Simulation summary

KLiReF6 (P-31c) was studied in r²SCAN, where its energy separation between the spin-up and spin-down valence band maxima equals 3.91 eV and its opposite-spin conduction band edge above the CBM equals 1.56 eV.